First-principles data

amorphous HfO2 with 6.7 OH per nm², H2O adsorbed on a full inhibitor layer of hexamethyldisilazane (bound by SiMe3(NHSiMe3) + H* → SiC3H9* + SiC3H11N; 2.5 per nm²), 1.19 nm² cell by rev-vdW-DF2//r²SCAN+rVV10 (remark: r2SCAN+rVV10 missed its lab check on layers' densities and losses; one patch of a glass that a learned potential made) → molecular adsorption energy (negative if bound) -0.85 eV
bare Ru(0001) surface, reaction Ru(EtCp)(NC4H4) → C11H12NRu* + H* (by C-H scission; Ru(EtCp)(NC4H4) = (ethylcyclopentadienyl)(pyrrolyl)ruthenium) at a full inhibitor layer of (dimethylamino)trimethylsilane (bound by SiMe3(NMe2) → SiC5H14N* + ½ H2; 1.9 per nm²), 1.57 nm² of surface per supercell by r²SCAN+rVV10 (remark: not checked against measurements; the inhibitors move aside, over an unknown barrier) → reaction energy (from the separated reactants to the adsorbed products) -0.85 eV
amorphous InGaZnO₄ generated with a cooling rate of 3 K/ps, In atom (neighbours O at 2.09, 2.11, 2.11, 2.16 and 2.39 Å; nearest metal Zn at 3.13 Å; 3.92 Å from the defect) at interstitial H (charge +1; as a hydroxyl; nearest metals Zn at 2.3 Å, Ga at 2.4 Å, Zn at 2.4 Å, In at 2.6 Å and Zn at 2.7 Å) by HSE06 on r²SCAN geometries (remark: such values missed their lab check, which had only other elements; a learned potential made the glass; the sign means little, as η is near 1) → quadrupole coupling C_Q of ¹¹⁵In 261 MHz, field-gradient asymmetry η 0.99
the aqueous cleavage of the Ge-Ge bond of Ge(GeH3)(OH)2-GeH3 (a cluster model of germanium) by H2F3⁻, 3 further explicit waters, etchant at 1 mol/L, associative path by r²SCAN-D4/SMD//B3LYP-D4 (remark: this method missed its lab check; the change with temperature is unreliable; ωB97M-V's barriers for Ge and SiGe are far above those from measured etch rates) → log10 of the Eyring rate per bond in s⁻¹ (80 °C, 1 mol/L of etchant) -4.9
amorphous In-Ga-Zn oxide (In:Ga:Zn = 1:3:2), O atom (bonded to 1 In and 2 Ga; 2.87 Å from the defect) at an O vacancy (charge +2; the missing O was bonded to 2 In and 1 Ga; nearest metals Ga at 2.0 Å, Ga at 2.4 Å, In at 2.4 Å, In at 3.0 Å and Ga at 3.0 Å) by r2SCAN (remark: such values missed their lab check; a learned potential made the glass; includes a lasting rearrangement of the glass) → quadrupole coupling C_Q of ¹⁷O 4.87 MHz, field-gradient asymmetry η 0.08
amorphous In-Ga-Zn oxide (In:Ga:Zn = 2:1:1), O atom (bonded to 3 In and 1 Zn; 3.52 Å from the defect) at an O vacancy (charge +2; the missing O was bonded to 1 In and 2 Ga; nearest metals In at 2.0 Å, Ga at 2.6 Å, Ga at 2.7 Å, Zn at 3.1 Å and Zn at 3.3 Å) by r2SCAN (remark: such values missed their lab check; a learned potential made the glass) → quadrupole coupling C_Q of ¹⁷O 1.65 MHz, field-gradient asymmetry η 0.33
decomposition of adsorbed MoOBr₄ to adsorbed MoBr₄ and adsorbed O on the silicon-terminated (101̄1) face of hexagonal MoSi₂ by harmonic transition-state theory on RPBE//rev-vdW-DF2 (remark: the surface itself rearranges; only an estimate, as no saddle converged; further bonds break past the saddle) → log10 of the forward rate constant in s⁻¹ (200 °C) 9.1, log10 of the forward rate constant in s⁻¹ (300 °C) 9.8, log10 of the forward rate constant in s⁻¹ (400 °C) 10.3, log10 of the backward rate constant in s⁻¹ (300 °C, per site at unit coverages) 4.3
gas-phase dissociative electron attachment e⁻ + GeMe2(OMe)2 → GeMe(OMe)2 + CH3⁻ by ωB97M-V//ωB97X-D3(BJ) (remark: not checked against measurements) → thermochemical threshold energy at 0 K 3.40 eV